Computed values

Calculations on orthorhombic Sc₂ZrO₅ (space group Cmcm, #63) with r²SCAN yield a mean atomic volume of 13.5 Å^3/atom.
Calculations on tetragonal Ni₂B (space group I4/mcm, #140) with r2SCAN+rVV10 yield a net magnetic moment μ of 0.00 Bohr magnetons per atom.
With r²SCAN, we obtain for the (110) surface of RbAu3Cd5 (space group Cmcm) a surface energy σ of 0.56 J/m^2.
With GGA-PBEsol, we obtain for trigonal Ni₂Zn₂Ge (space group P3̄m1, #164) a formation energy of -0.26 eV per atom.
Calculations on orthorhombic EuGd₂Te₄ (space group Pnma, #62) (temperature: 300) with r²SCAN yield a four-phonon contribution to the total scattering rate of heat-carrying phonons at room temperature (BTE, r2SCAN) of 15.7 % and a phonon MFP at 50% of cumulative κ_L at room temperature from the Boltzmann transport equation with r2SCAN of 9.9 nm.
With r²SCAN, we obtain for alarsite (AlAsO₄) a formation energy of -2.17 eV per atom. In experiments on AlAsO4 (P3121), the formation enthalpy is -1431.1 kJ/mol (298.15 K).
With r2SCAN+rVV10, we obtain for A15 Ti₃Au a crystal density of 8.67 g cm⁻³, an energy relative to competing phases of -116 meV atom⁻¹, a cohesive energy per atom of 5.03 eV per atom and a DOS at the Fermi level of 0.84 per eV per atom.
Calculations on trigonal Ni₃AlO₆ (space group P3̄m1, #164) with r²SCAN (remark: the magnetic order is undecided) yield a highest magnetic moment on any atom of 1.62 μB, a magnetisation μ_0M of 0.36 T, an abs((N_↑ − N_↓)/(N_↑ + N_↓)) at E_F of 100 % and an energetic preference for ferromagnetism over the lowest-lying alternative ordering of 1 meV per magnetic atom.